DFT results

V2MoZn (space group P4/nmm, tetragonal) | r2SCAN+D3(BJ) | V/N 14.0 Å3/atom
Y2SnTe4 (space group C2/m, monoclinic) | HSE06 hybrid DFT (remark: without LO-TO splitting) | highest Γ-point phonon frequency 181 cm^-1
Ba2CaSnTe4 (space group P2/m) | HISS+SOC | theoretical band-gap energy 2.00 eV
Mg4Cu3Ga (space group P4/mmm, tetragonal) | SevenNet-l3i5 (machine-learned potential) (remark: without LO-TO splitting) | highest Γ-point phonon frequency 242 cm^-1
VZr2 (space group P6/mmm) | DFT (PBEsol) | bulk modulus K 110 GPa
CsRb3Au2HCl (space group Pm, monoclinic) | PET-OMat-S (machine-learned potential) | formation enthalpy -0.69 eV/atom
Li2SrSiO4 (space group I-42m, tetragonal) | evGW@r2SCAN | theoretical band-gap energy 8.48 eV
HfVI6 (space group P-31m, trigonal) | r2SCAN meta-GGA (remark: not the ground state) | magnetic moment 0.38 μB/atom
Sr2AuGe (space group Amm2, orthorhombic), on the lattice of Sr2IrGe | r2SCAN meta-GGA | λe-ph 0.514 | mean free path le of conduction electrons at 300 K 3.999 nm
Co2PtNi (space group I4/mmm), -1% biaxial strain in the (100) plane | r2SCAN meta-GGA | magnetic moment 1.26 μB/atom
Nb3W5 (space group Im-3m, cubic) | r2SCAN meta-GGA | λe-ph 0.208 | mean free path le of conduction electrons at 300 K 22.28 nm
ZnTiO3 (space group P-1, triclinic) | HISS | theoretical direct band gap 6.019 eV; vs experiment: ZnTiO3 (R-3): band gap = 3.1 eV
TaRhPt (space group Imm2, orthorhombic) | HSE06 hybrid DFT (remark: doubtful: it relaxed to a cell whose proportions differ from the given one's by over 8%) | theoretical band-gap energy 0.00 eV
HfTiNbN3 (space group I4mm, tetragonal) | r2SCAN meta-GGA | formation enthalpy -1.66 eV/atom
PoAl2S4 (space group I4/m, tetragonal) | r2SCAN+D3(BJ) (remark: doubtful: it includes the strain energy of another functional's geometry) | formation enthalpy -0.98 eV/atom
CoGe2 (space group Cmce, orthorhombic), -0.75% biaxial strain in the (001) plane | r2SCAN meta-GGA | theoretical band-gap energy 0.00 eV; vs experiment: unstrained CoGe2 (phase not stated): band gap = 0 eV (metallic, no gap)